Q: What does HSE12s give for YZrGe in P4/nmm?
A: The density of states within about 0.2 eV of the Fermi level is 0.540 states/eV per atom.

Q: What does hybrid DFT (HSE06) give for UO2 in No. 225?
A: The largest spin moment on one atom is 1.698 μB.
Experimentally, it has an ordered moment of 1.8 μB (fluorite, for U, 0 K).